compound & space group & system & functional & remark & surface energy [J/m²] \\
\hline
Zr2Al3 & P4/m & (110) surface, 14.0 Å film & HSE06 & doubtful: it includes the strain energy of another functional's geometry & 2.26 \\
RbKNaSb & F$\bar{4}$3m, #216 & (110) slab, thickness t = 5.8 Å & HISS & doubtful: it includes the strain energy of another functional's geometry & 0.17 \\
WCo$_3$Al$_2$ & P4/mmm, #123 & (110) slab, thickness t = 3.9 Å & HSE06 & doubtful: it includes the strain energy of another functional's geometry & 2.08 \\
scandium digermanide (ScGe$_2$) & Cmcm, #63 & (100) slab, thickness t = 7.7 Å & PBEsol & - & 1.51 \\
Mg3SeTe2 & Cc & (010) surface, 13.3 Å film & PBEsol & - & 0.42 \\
Ta$_3$Mo$_4$ & R$\bar{3}$m, #166 & (0001) slab, thickness t = 13.0 Å & PBEsol & - & 3.75 \\
PtAg$_2$Cu$_3$ & Pmmm, #47 & (110) slab, thickness t = 6.6 Å & r²SCAN+SOC & doubtful: it includes the strain energy of another functional's geometry & 1.21 \\
RuCo3Ni3 & R3m & (11-20) surface, 5.0 Å film & SevenNet-0 (machine-learned potential) & - & 2.31 \\
PtAgCu$_2$ & I4/mmm, #139 & (100) slab, thickness t = 4.0 Å & HSE03 & doubtful: it includes the strain energy of another functional's geometry & 1.25 \\
TaW$_3$Mo$_8$ & Immm, #71 & (001) slab, thickness t = 4.7 Å & HSE06 & doubtful: it includes the strain energy of another functional's geometry & 4.07 \\
BaSr$_2$RhO$_5$ & Immm, #71 & (100) slab, thickness t = 5.7 Å & r2SCAN & - & 1.21 \\
Au$_2$CuSn$_4$ & C2/m, #12 & (001) slab, thickness t = 17.6 Å & rev-vdW-DF2 & doubtful: it includes the strain energy of another functional's geometry & 0.62 \\
Y$_5$Au$_4$Al & P4/mmm, #123 & (101) slab, thickness t = 13.9 Å & HSE06 & doubtful: it includes the strain energy of another functional's geometry & 1.36 \\
In$_3$Al$_2$NP$_4$ & Cm, #8 & (010) slab, thickness t = 5.9 Å & r2SCAN & - & 0.91 \\
NbAu2Ag & R3m & (11-20) surface, 8.7 Å film & PBEsol & - & 1.52 \\
SrCa2O3 & P-3m1 & (10-10) surface, 12.0 Å film & PBEsol & - & 1.89 \\
α-polonium & - & (311) slab, thickness t = 11.9 Å & PET-MAD-S 1.6 (machine-learned potential) & - & 0.27 \\
Ta$_3$WMo & C2/m, #12 & (001) slab, thickness t = 11.1 Å & SevenNet-0 (machine-learned potential) & - & 3.36 \\
wolframite-type MgMoO4 & P2/c & (010) surface, 11.4 Å film & CHGNet 0.3.0 (machine-learned potential) & - & 0.34 \\
CaLa$_2$Te$_3$ & P$\bar{3}$m1, #164 & (10$\bar{1}$0) slab, thickness t = 7.8 Å & HSE06 & doubtful: it includes the strain energy of another functional's geometry & 0.98 \\
Ga$_3$B$_2$P$_3$Sb$_2$ & R3m, #160 & (11$\bar{2}$0) slab, thickness t = 5.6 Å & PBEsol & - & 0.60 \\
V$_4$Pt & R$\bar{3}$m, #166 & (10$\bar{1}$1) slab, thickness t = 7.0 Å & r2SCAN & - & 2.94 \\
Zn$_2$GaPN$_4$ & I$\bar{4}$, #82 & (100) slab, thickness t = 4.5 Å & PBEsol & - & 2.37 \\
Sc$_2$Cu$_2$Sn & Cmmm, #65 & (110) slab, thickness t = 7.9 Å & LDA & doubtful: it includes the strain energy of another functional's geometry & 1.65 \\
TiRu$_2$Si & Fm$\bar{3}$m, #225 & (110) slab, thickness t = 10.5 Å & r2SCAN & - & 2.71 \\
InGaAl3P5 (100) surface & Imm2, no. 44 & 3.9 Å slab & PBEsol & - & 0.74 \\
Ti$_5$O$_2$ & C2/c, #15 & (001) slab, thickness t = 5.4 Å & MACE-MPA-0 (machine-learned potential) & - & 1.89 \\
HgZnO$_2$ & I$\bar{4}$2d, #122 & (110) slab, thickness t = 7.0 Å & r2SCAN & - & 0.54 \\
Ag$_2$Cu$_3$In & Cm, #8 & (010) slab, thickness t = 7.6 Å & SevenNet-l3i5 (machine-learned potential) & - & 0.92 \\
orthorhombic silver indium diselenide & - & (100) slab, thickness t = 11.0 Å & PET-OMat-S+D3(BJ) (machine-learned potential) & - & 0.42 \\
cobalt(II) pyrophosphate (Co$_2$P$_2$O$_7$) & P2$_1$/c, #14 & (010) slab, thickness t = 14.5 Å & r2SCAN & not the ground state & 0.69 \\
yttrium monocarbide (YC) & C2/m, #12 & (010) slab, thickness t = 8.7 Å & PBEsol & - & 1.55 \\